According to PBEsol, monoclinic AlScY4O9 (P2_1/c, No. 14) has an average high-frequency dielectric constant of 3.950 and a long-wavelength index of refraction (isotropic average) of 1.988.

According to PBEsol, monoclinic Sn3Si3N8 (Cc, No. 9) has an average high-frequency dielectric constant of 5.456 and a long-wavelength index of refraction (isotropic average) of 2.336.